{"formula": "Au₆CaGe₂", "sg": "P4/mmm", "case": "point defect Ga(Au) (12-fold site), sublattice concentration 1/24", "xc": "r2SCAN", "energy of substitution [eV]": -0.2}
{"formula": "iron distannide (FeSn₂)", "sg": "Fmmm", "case": "point defect Pb(Fe), sublattice concentration 1/12", "xc": "PBEsol", "remark": "doubtful", "energy of substitution [eV]": 2.6}
{"formula": "Nb5Al", "sg": "C2/m", "case": "Ga substituting for Al, 1 in 4", "xc": "PBEsol", "energy of substitution [eV]": -0.2}
{"formula": "skippenite (Bi₂Se₂Te)", "sg": "R3̄m", "case": "point defect C(Se), sublattice concentration 1/14", "xc": "r2SCAN+D3(BJ)", "energy of substitution [eV]": 5.6}
{"formula": "SnGe₃Si", "sg": "Cm", "case": "point defect As(Ge) (site 4 of 6), sublattice concentration 1/18", "xc": "HSE06", "remark": "doubtful: it includes the strain energy of another functional's geometry", "energy of substitution [eV]": 0.8}
{"formula": "cubic barium stannate", "sg": "Pm3̄m", "case": "point defect Ru(Sn), sublattice concentration 1/8", "xc": "LDA", "remark": "doubtful: it includes the strain energy of another functional's geometry", "energy of substitution [eV]": 2.5}
{"formula": "PtMo₂C", "sg": "P3̄m1", "case": "point defect S(C), sublattice concentration 1/9", "xc": "r2SCAN", "energy of substitution [eV]": 2.0}
{"formula": "Ti₅Si₄", "sg": "P4₁2₁2", "case": "point defect Al(Si) (site 2 of 2), sublattice concentration 1/16", "xc": "N12", "remark": "doubtful: it includes the strain energy of another functional's geometry", "energy of substitution [eV]": 1.7}
{"formula": "NbSi4C5", "sg": "P3m1", "case": "Bi substituting for Nb, 1 in 7", "xc": "AM05", "remark": "doubtful: it includes the strain energy of another functional's geometry", "energy of substitution [eV]": 3.2}
{"formula": "TiNbCo4Al2", "sg": "P-4m2", "case": "Ta substituting for Nb, 1 in 4", "xc": "r2SCAN+rVV10", "energy of substitution [eV]": -0.1}
{"formula": "MgO", "sg": "Fm-3m", "case": "As substituting for Mg, 1 in 27", "xc": "r2SCAN+rVV10", "energy of substitution [eV]": 9.0}
{"formula": "Nb₃TiB₄", "sg": "Pmm2", "case": "point defect C(B) (site 4 of 4), sublattice concentration 1/16", "xc": "r2SCAN", "energy of substitution [eV]": 0.9}
{"formula": "Ti4AuGa3", "sg": "P4/mmm", "case": "Sn substituting for Ga (site 2 of 2), 1 in 12", "xc": "PBEsol", "energy of substitution [eV]": 0.6}
{"formula": "CsTi5Se8", "sg": "C2/m", "case": "As substituting for Se (site 3 of 4), 1 in 16", "xc": "PBEsol", "energy of substitution [eV]": 1.3}
{"formula": "alpha-molybdenum diboride", "sg": "P6/mmm", "case": "point defect N(B), sublattice concentration 1/16", "xc": "LDA", "remark": "doubtful: it includes the strain energy of another functional's geometry", "energy of substitution [eV]": 1.7}
{"formula": "magnesium sesquicarbide (Mg₂C₃)", "sg": "Pnnm", "case": "point defect Ni(C) (2-fold site), sublattice concentration 1/24", "xc": "revTPSS", "remark": "doubtful: it includes the strain energy of another functional's geometry", "energy of substitution [eV]": 3.8}